Calculated properties

* amorphous In2O3, O atom (bonded to 3 In; 2.57 Å from the defect) at interstitial H (charge -1; as H on metal; nearest metals In at 1.9 Å, In at 2.0 Å, In at 2.8 Å, In at 3.0 Å and In at 3.3 Å): DFT (r2SCAN) (remark: not checked against measurements; a learned potential made the glass; usually not the lowest form at this charge; without the cell's charged background, about 0.2 eV higher per unit of positive charge; with the core hole its sign may differ) O 1s binding energy shift in the initial-state approximation, relative to the O mean in the pristine film -0.37 eV, initial-state O 1s core-level binding energy shift relative to the same atom in the defect-free structure 0.04 eV
* melt-quenched amorphous InGaZnO4 (quench rate 3 K/ps), Zn atom (bonded to 3 O; to 4 O without the defect; 1.64 Å from the defect) at an O vacancy (charge 0; the missing O was bonded to 1 In, 1 Ga and 1 Zn; nearest metals Ga at 1.6 Å, Zn at 1.6 Å, In at 1.9 Å, Ga at 3.5 Å and Ga at 3.6 Å): DFT (r2SCAN) (remark: not checked against measurements; a learned potential made the glass; with the core hole its sign may differ) Zn 1s binding energy shift in the initial-state approximation, relative to the Zn mean in the pristine film 0.83 eV, initial-state Zn 1s core-level binding energy shift relative to the same atom in the defect-free structure 1.08 eV
* the reaction Ir(C2H4)2(Cp)* → Ir(cyclo[CCHCHCHCH])(C2H4)2* + H* on Ir(211) precovered with 7.7 CO per nm², 1.82 nm² cell: harmonic transition-state theory on r2SCAN+rVV10//rev-vdW-DF2 (remark: the same calculation in rev-vdW-DF2 missed its lab check on clean surfaces' barriers; the barrier may be far too high, as the top wasn't joined to the reactant; no saddle, as the path falls straight to the products; may be too fast, as any rise to the separated fragments isn't counted) log₁₀ of the forward rate constant k_f (s⁻¹) at 200 °C 1.0, log₁₀ of the forward rate constant k_f (s⁻¹) at 300 °C 2.9, log₁₀ of the forward rate constant k_f (s⁻¹) at 400 °C 4.3
* monoclinic zirconium(IV) oxide (space group P21/c, No. 14), substitutional S on the O site (S_O), charge +1, spin 1/2, on the O site with 3 Zr at a mean 2.09 Å, about C1 symmetry, nucleus: Zr with 6 O at 2.06 to 2.27 Å and 1 S at 2.45 Å, 2.45 Å from the atom with the most spin: PBEsol on HSE06 geometries (remark: this charge is never the stable one; the isotropic part lacks core polarization) ⁹¹Zr anisotropic hyperfine coupling constant b (A∥ = a + 2b) -3.34 MHz
* rock salt GaN with As on 2.08% of the anion sites, variable-cell relaxation to zero stress, Ga48N47As supercell: HSE06 on r2SCAN+rVV10 geometries (remark: not checked against measurements) highest occupied level relative to that of the wurtzite phase, aligned at the anions 0.05 eV, E_CBM − E_CBM(wurtzite), aligned at the anions -1.36 eV
* F-43m 3C-SiC with S impurities filling 6.25% of the Si sites (N_S = 3.0×10²¹ cm⁻³), periodically repeated neutral impurity with 3m point symmetry, at the pure host's r2SCAN lattice constants, SOC not included: TASK on r2SCAN geometries (remark: not checked against measurements; another form is close in energy, and other methods may prefer it) doping-induced shift of the lowest VBM-derived level -0.141 eV, spectral weight of the lowest VBM-derived level 62 %, energy shift upon doping of the second-lowest component of the split valence band maximum 0.076 eV, spectral weight w of the second-lowest-lying state split from the VB edge 20 %, shift of the third-lowest valence-band-edge sublevel upon doping 0.861 eV, spectral weight of the third-lowest VBM-derived level 9 %
* Pca2_1 Hf0.5Zr0.5O2:(La,Gd) with 6.25% La and 6.25% Gd on the cation sublattice and 3.12% charge-compensating V_O on the O sublattice, σ = 0, single SQS configuration, Hf14Zr14La2Gd2O62: DFT (r2SCAN) one third of the trace of the static dielectric tensor at fixed strain 25.1, low-frequency dielectric constant along [100], the long axis, at constant strain 21.8, static dielectric constant along b at fixed strain 25.8, static dielectric constant along the polar c axis at fixed strain 27.6
* α-quartz SiO2 (space group P3221), Al on Si's site next to Sn on Si's site, net spin 0 μB at charge -1 and 1 μB at charge -2: DFT (r2SCAN) (remark: the same atoms are lower as another defect; the pair isn't bound at some charges) mass-weighted atomic displacement between the relaxed -1 and -2 charge states 5.58 amu^½ Å, largest single-atom relaxation between charge states -1 and -2 0.45 Å